RbK2TaO8 [I-4] | DFT (PBEsol) | shear modulus (Hill average) 15.13 GPa | Young's modulus (Hill average) 39.47 GPa | highest zone-centre vibration of the computed cell 902.5 cm⁻¹ | energy of mixing from K3TaO8 and Rb3TaO8 in the I-42m structure 2.371 meV/atom | Poisson's ratio (Hill average) 0.304 | longitudinal speed of sound in a polycrystal 3.568 km/s
Os3RuP8 [C2/m, #12] | PET-OMat-S (machine-learned potential) | shear modulus (Hill average) 129.9 GPa | Young's modulus (Hill average) 320.6 GPa | highest zone-centre vibration of the computed cell 518.8 cm⁻¹ | energy of mixing from RuP2 and OsP2 in the Pnnm structure -1.085 meV/atom | Poisson's ratio (Hill average) 0.234 | longitudinal speed of sound in a polycrystal 6.619 km/s
In3PAsSb [Imm2] | DFT (PBEsol) (remark: doubtful) | shear modulus (Hill average) 23.71 GPa | Young's modulus (Hill average) 61.97 GPa | Poisson's ratio (Hill average) 0.307 | Vickers hardness (empirical estimate) 3.581 GPa | longitudinal speed of sound in a polycrystal 3.965 km/s | transverse speed of sound in a polycrystal 2.094 km/s
TiTaO4 [Pmn21] | SevenNet-l3i5 (machine-learned potential) | shear modulus (Hill average) 77.09 GPa | Young's modulus (Hill average) 199.7 GPa | highest zone-centre vibration of the computed cell 616.9 cm⁻¹
SnGe2Si2 [R3m] | GFN1-xTB (tight binding) | shear modulus (Hill average) 28.49 GPa | Young's modulus (Hill average) 74.66 GPa | elastic constant C11 102.2 GPa | elastic constant C12 45.70 GPa | elastic constant C13 41.75 GPa | elastic constant C33 130.4 GPa
LiGaO2 [P4/mmm, #123] | DFT (PBEsol) | shear modulus (Hill average) 123.2 GPa | Young's modulus (Hill average) 300.9 GPa | elastic constant C11 316.2 GPa | elastic constant C12 68.61 GPa | elastic constant C13 92.60 GPa | elastic constant C33 538.2 GPa
MgZnSiGeO6 [R3, #146] | rigid-ion Morse (force field) | shear modulus (Hill average) 86.41 GPa | Young's modulus (Hill average) 225.5 GPa | elastic constant C11 382.7 GPa | elastic constant C12 160.5 GPa | elastic constant C13 84.66 GPa | elastic constant C33 328.9 GPa
HgZnSe2 [P3m1] | DFT (PBEsol) (remark: doubtful) | shear modulus (Hill average) 18.22 GPa | Young's modulus (Hill average) 49.28 GPa | elastic constant C11 75.99 GPa | elastic constant C12 45.06 GPa | elastic constant C13 38.95 GPa | elastic constant C33 106.5 GPa
Mg2SnSiN4 [Pc, #7] | PET-OMAD-S (machine-learned potential) | shear modulus (Hill average) 76.84 GPa | Young's modulus (Hill average) 195.9 GPa | highest zone-centre vibration of the computed cell 813.2 cm⁻¹ | Poisson's ratio (Hill average) 0.274 | longitudinal speed of sound in a polycrystal 7.616 km/s | transverse speed of sound in a polycrystal 4.247 km/s
BaSrTi2O6 [Fm-3m, #225] | DFT (PBEsol) | shear modulus (Hill average) 117.4 GPa | Young's modulus (Hill average) 290.2 GPa | Poisson's ratio (Hill average) 0.236 | longitudinal speed of sound in a polycrystal 7.727 km/s | transverse speed of sound in a polycrystal 4.542 km/s | elastic Debye temperature 651.8 K
In4P3Sb [P-43m, #215] | DFT (PBEsol) | shear modulus (Hill average) 27.10 GPa | Young's modulus (Hill average) 70.40 GPa | elastic constant C11 82.58 GPa | elastic constant C12 46.15 GPa | elastic constant C44 35.37 GPa | Poisson's ratio (Hill average) 0.299
SnGeSi2O8 [P-1, #2] | rigid-ion Morse (force field) | shear modulus (Hill average) 137.9 GPa | Young's modulus (Hill average) 354.2 GPa | highest zone-centre vibration of the computed cell 971.2 cm⁻¹ | energy of mixing from GeSiO4 and SnSiO4 in the P21/c structure 11.54 meV/atom | Poisson's ratio (Hill average) 0.284 | longitudinal speed of sound in a polycrystal 9.126 km/s